Computed values

Within HSE06, Ta at an interstitial site in α-Al2O3 (No. 167) (charge -1, spin 1, about C1 symmetry, nucleus: O with 3 Al at 1.86 to 1.94 Å and 1 Ta at 2.14 Å, 2.14 Å from the atom with the most spin) (remark: this charge is never the stable one; the ground state is unsure) is found to have a principal ¹⁷O hyperfine value (smallest in size) of 4.07 MHz, a principal ¹⁷O hyperfine value (middle in size) of -4.14 MHz, a principal ¹⁷O hyperfine value (largest in size) of -6.22 MHz and a core-polarization part of the isotropic ¹⁷O hyperfine coupling of 3.48 MHz.
Within HSE06, Ge on Si's site next to interstitial Cu in alpha-quartz SiO2 (P3221) (charge +2, spin 1/2, about C1 symmetry, nucleus: O with 2 Si at 1.65 to 1.67 Å and 1 Cu at 2.24 Å, 2.24 Å from the atom with the most spin) is found to have a principal ¹⁷O hyperfine value (smallest in size) of -13.2 MHz, a principal ¹⁷O hyperfine value (middle in size) of -13.3 MHz, a principal ¹⁷O hyperfine value (largest in size) of -33.2 MHz and a core-polarization part of the isotropic ¹⁷O hyperfine coupling of 4.75 MHz.